## InAsS2 (space group P-6m2)
PET-MAD-S 1.6 (machine-learned potential) results
lowest optical phonon at the zone centre (negative if imaginary): -42.09 cm⁻¹